First-principles data

## Fe3Au5 (P2/m), on the lattice of Fe3Ir5
DFT (PBEsol) results
remark: doubtful
mean nearest-neighbor separation: 2.564 Å
average Au-site bond length (12 nearest neighbors): 2.644 Å

## C10H12Br2CuN4O2 (P-1)
r2SCAN+D3(BJ)-ATM results
magnetization M: 0.03 μB/atom

## AsO₈Sc₂V (Amm2), (001) in-plane biaxial strain of +0.75%
HSE06 hybrid DFT results
calculated Eg: 4.94 eV

## ordered CaIn₃Si₀.₅Ge₀.₅ (Amm2)
DFT (PBEsol) results
cell volume per atom: 25.8 A^3/atom

## intermetallic Mg₂Cu (P3̄m1)
MS1 results
calculated Eg: 0.00 eV
experiment: Mg2Cu (Fddd): band gap 0 eV (metallic, no gap)

## ordered Zr₀.₈Ti₀.₂Mg (P4/mmm)
SevenNet-0 (machine-learned potential) results
c11: 77.91 GPa
c12: 80.83 GPa
c13: 73.55 GPa
c33: 74.14 GPa
c44: 36.03 GPa

## MnNiSi4 (P4/mmm)
BEEF-vdW results
cell volume per atom: 13.0 A^3/atom

## TiNb2 (Cmcm)
mBEEF results
density of states N(E) averaged over approximately EF ± 0.2 eV: 1.421 states/eV per atom

## LaC2 (Fm-3m)
MACE-MPA-0 (machine-learned potential) results
ΔHf: 1.72 eV atom⁻¹
experiment: LaC2 (I4/mmm): formation enthalpy -17 kcal/mol, or -0.246 eV/atom (298 K)

## RaCrF6 (R-3m)
LDA+SOC results
calculated Eg: 0.00 eV

## Sc3GaAl3N7 (R3m), +1% uniaxial strain along [1-100]
r2SCAN meta-GGA results
avg. transverse strain εT: -0.218 %

## intermetallic W₂Pt₄Ni₃ (C2/m), uniaxially strained by +2.4% along [100], zero transverse strain
DFT (PBEsol) results
density of states N(E) averaged over approximately EF ± 0.2 eV: 0.479 states/eV per atom
E_strained − E_unstrained: 10.26 meV per atom
uniaxial stress σ (positive in tension): 9.743 GPa

## GaBPAs (Pmm2)
WC results
cell volume per atom: 16.6 A^3/atom

## Cd4HgZnTe6 (P3m1), +1% uniaxial strain along [0001]
B3LYP results
calculated Eg: 1.34 eV

## calcium bismuth oxide Ca₇Bi₃O₂ (I4/mmm)
vdW-DF-C09 results
calculated Eg: 0.00 eV

## FeO₆RuSb₂ (Cm), uniaxial strain ∥ [100]: -1.5%
r2SCAN meta-GGA results
cell volume per atom: 13.3 A^3/atom